First-principles data

Q: What does r²SCAN+rVV10 give for C12H14O4S3 (space group P-1, No. 2)?
A: The E_hull is 204 meV atom⁻¹, the cohesion energy is 4.66 eV per atom and the mass density is 1.63 g cm⁻³.

Q: What does r2SCAN give for Y3Co7B2 (space group R-3m, No. 166)?
A: The cell volume per atom is 13 Å³/atom.

Task: estimate the r²SCAN+U result for Cu2MnCr3O8 (space group R-3m, No. 166).
Answer: magnetisation μ0M 0.89 T and spin polarization P at the Fermi energy 100 %

Task: estimate the r2SCAN result for Ba4AmRu3O12 (space group C2/m, No. 12).
Answer: dNN(Ru–O) 1.94 Å, dNN(Am–O) 2.20 Å and dNN(Ba–O) 2.73 Å